r2SCAN+rVV10 run on Sr2AlSbO6 in I4/m, (100) surface finished: γ_surf = 1.85 J/m^2
hybrid DFT (HSE06) run on Sc2CuSe in Cmcm (remark: without scattering by electrons; metallic, and in good metals electrons carry most of the heat; the lattice part leaves out scattering by electrons, so may be too high) finished: κph(300 K) along a from HSE06 Boltzmann transport calculations = 8.16 W/mK, κ_lat along the b axis at 300 K from the phonon Boltzmann equation in HSE06 = 2.64 W/mK, κL along c at 300 K (HSE06, phonon BTE) = 9.29 W/mK, Tr(κL)/3 of the isotope-pure crystal at 300 K from the phonon Boltzmann equation with HSE06 = 6.82 W/mK, lattice thermal conductivity (LTC) along the highest-LTC direction, HSE06-BTE, 300 K = 9.29 W/mK
r2SCAN+rVV10 run on AlB2-type CaSi2 finished: density ρ = 2.65 g/cm³, E_coh = 4.31 eV atom⁻¹, electronic DOS g(EF) = 0.496 per eV per atom; vs measured: CaSi2 (R-3m): density 2.5 g/cm³ (298 K)
hybrid DFT (HSE06) run on Hf3ZrO8 in I-42m finished: calculated energy band gap = 6.16 eV
DFT (r2SCAN) run on K3Ta3O6(BO3)2 in P-62m, (10-10)-oriented surface finished: γ_surf = 1.12 J/m^2
hybrid DFT (HSE06) run on Bi3ScS6 in P21/m finished: calculated Eg^dir = 2.06 eV, density ρ = 5.68 g/cm³, energy above the lowest-energy combination of other phases = 50 meV/atom
DFT (r2SCAN) run on Sc2S in P-3m1 finished: bulk modulus = 79 GPa
Boltzmann equation in r2SCAN run on InGa7N8 in Cm finished: κL anisotropy (max/min) at 300 K from the r²SCAN phonon BTE = 1.09, κ_lat along the lowest-conductivity axis (T = 300 K, BTE, r²SCAN) = 90.16 W/mK, average frequency-normalised phonon linewidth at 300 K (Boltzmann transport, r2SCAN) = 0.20 %, mean κ_lat at T = 300 K obtained by solving the phonon Boltzmann equation with r2SCAN force constants = 95.14 W/mK
DFT (r2SCAN) run on Zr3Co8Cu in R3m finished: density ρ = 8.37 g/cm³, energy above the lowest-energy combination of other phases = 47 meV/atom, E_coh = 5.07 eV atom⁻¹, electronic DOS g(EF) = 0.97 per eV per atom
r2SCAN with the coupling to phonons run on Ho3GeSe2 in Immm finished: Sommerfeld constant from r2SCAN with any spin-orbit coupling correction included = 4.45 mJ/(mol K²)
DFT (r2SCAN) run on MoRh2 in Pnma finished: √⟨v_F²⟩ = 3.43 10⁵ m/s, ωp,a = 4.51 eV, plasma frequency for light polarized along b = 3.36 eV, c-axis plasma energy ħω_p = 3.53 eV
DFT-PBEsol run on Sc2Ni2Sn in P4/mbm finished: density ρ = 6.59 g/cm³, electronic DOS g(EF) = 0.72 per eV per atom
hybrid DFT (HSE06) run on LaY3Sc4O12 in Pm finished: κph(300 K) along a from HSE06 Boltzmann transport calculations = 2.79 W/mK, κ_lat along the b axis at 300 K from the phonon Boltzmann equation in HSE06 = 2.46 W/mK, κL along c at 300 K (HSE06, phonon BTE) = 2.94 W/mK, phonon mean free path at which the normalized cumulative κL reaches 0.5 (BTE with HSE06, T = 300 K) = 30.0 nm, Tr(κL)/3 of the isotope-pure crystal at 300 K from the phonon Boltzmann equation with HSE06 = 2.73 W/mK, four-phonon scattering rate normalized to the total rate for heat-carrying phonons at 300 K (BTE at the HSE06 level) = 14.5 %
DFT (r2SCAN) run on ZrFe6Ge6 in P6/mmm, (11-20)-oriented surface finished: γ_surf = 1.57 J/m^2
DFT (r2SCAN) run on SrSn3O2F10 in C2/m finished: shear modulus G = 29 GPa, modulus of elasticity = 74 GPa
DFT (r2SCAN) run on AgInGeSe4 in I-4 finished: phonon thermal conductivity κph in the direction where it is highest, from the Boltzmann equation with r2SCAN at 300 K = 2.18 W/mK